{"compound": "gallium titanium sulfide Ga2TiS5", "space_group": "#156", "method": "r²SCAN+rVV10", "density ρ [g/cm³]": 3.62, "ΔE vs. competing phases [meV/atom]": 55, "cohesive energy of the solid [eV atom⁻¹]": 4.32}
{"compound": "zinc tin antimonide", "space_group": "#156", "method": "r²SCAN+rVV10", "density ρ [g/cm³]": 6.29, "ΔE vs. competing phases [meV/atom]": 174, "cohesive energy of the solid [eV atom⁻¹]": 2.59, "density of states at the Fermi level [per eV per atom]": 0.44, "measured": "ZnSnSb2 (sphalerite, F-43m): density = 5.67 g/cm³"}